## InZn₂AgTe₄ [I4̄2m]
r2SCAN+rVV10 shifted to the HSE06 gap results
index of refraction at 589 nm for light polarized perpendicular to the c-axis: 3.29
RI at 589 nm (along c): 3.32

## BiNaPo₂ [R3̄m]
r2SCAN+rVV10 shifted to the HSE06 gap results
index of refraction at 589 nm for light polarized perpendicular to the c-axis: 5.70
RI at 589 nm (along c): 5.07

## MgRb₆O₄ [P6₃mc]
r2SCAN shifted to the HSE06 gap results
index of refraction at 589 nm for light polarized perpendicular to the c-axis: 1.82
RI at 589 nm (along c): 1.85

## Bi₄Pd₄Hf₃ [I4̄2m]
r2SCAN shifted to the HSE06 gap results
index of refraction at 589 nm for light polarized perpendicular to the c-axis: 5.14
RI at 589 nm (along c): 4.99

## UBa₃NaS₆ [R3̄c]
r2SCAN+rVV10 shifted to the HSE06 gap results
index of refraction at 589 nm for light polarized perpendicular to the c-axis: 2.35
RI at 589 nm (along c): 2.32

## seligmannite CuPbAsS₃
r2SCAN shifted to the HSE06 gap + SOC results
index of refraction along a at a wavelength of 589 nm: 3.33
nb(589 nm): 3.51
RI at 589 nm (along c): 3.37

## Rb2NpNb3O12 [R-3m]
r2SCAN shifted to the HSE06 gap + SOC results
index of refraction at 589 nm for light polarized perpendicular to the c-axis: 2.22
RI at 589 nm (along c): 2.18

## GdLiS₂ [R3̄m]
r2SCAN shifted to the HSE06 gap results
index of refraction at 589 nm for light polarized perpendicular to the c-axis: 2.54
RI at 589 nm (along c): 2.41

## Ir₃V₂MgSb₃ [Cc]
r2SCAN shifted to the HSE06 gap results
n (λ = 589 nm, E at 41° to c): 5.41
nb(589 nm): 5.71
index of refraction at 21° to the a-axis for a wavelength of 589 nm: 5.66

## BaTaBF₁₀ [P2/c]
r2SCAN shifted to the HSE06 gap results
index of refraction at 9° to the a-axis for a wavelength of 589 nm: 1.43
real part of the refractive index at 589 nm with the electric field 4° off the b axis: 1.43
refractive index at 589 nm approximately along c*: 1.44

## ScBa₃As₃ [P2₁/c]
r2SCAN+rVV10 shifted to the HSE06 gap results
index of refraction at 41° to the a-axis for a wavelength of 589 nm: 3.27
nb(589 nm): 3.52
n (λ = 589 nm, E at 48° to c): 3.74

## C₈H₁₂O₅ [P1̄]
r2SCAN+rVV10 shifted to the HSE06 gap results
n (λ = 589 nm, E at 42° to c): 1.52
n (λ = 589 nm, E at 49° to c): 1.65
real part of the refractive index at 589 nm with the electric field 10° off the b axis: 1.75

## Y₅O₁₀Se₂Br₃ [C2/m]
r2SCAN shifted to the HSE06 gap results
n (λ = 589 nm, E at 29° to c): 1.94
nb(589 nm): 2.01
index of refraction at 27° to the a-axis for a wavelength of 589 nm: 2.04

## GaNiDy₃Se₇ [P6₃]
r2SCAN shifted to the HSE06 gap results
index of refraction at 589 nm for light polarized perpendicular to the c-axis: 2.97
RI at 589 nm (along c): 3.09

## MnAgRbBr₆ [P312]
r2SCAN+U+rVV10 shifted to the HSE06 gap results
index of refraction at 589 nm for light polarized perpendicular to the c-axis: 1.94
RI at 589 nm (along c): 1.83

## RbCeCoO4 [P21/m]
r2SCAN+U shifted to the HSE06 gap results
refractive index at 589 nm approximately along c*: 1.98
nb(589 nm): 2.06
index of refraction at 6° to the a-axis for a wavelength of 589 nm: 2.29